Computed values

BiCa₂PSr in P4/mmm
functional: MACE-MPA-0 (machine-learned potential)
bulk modulus: 30 GPa

LaAs in F-43m
functional: PBE+D3
bulk modulus: 43 GPa
experimental value: LaAs (Fm-3m): bulk modulus 92 GPa

As₃In₄Sb in Pmm2
functional: PBEsol
bulk modulus: 52 GPa

BiPSTe₂ in R3m
functional: LDA
bulk modulus: 42 GPa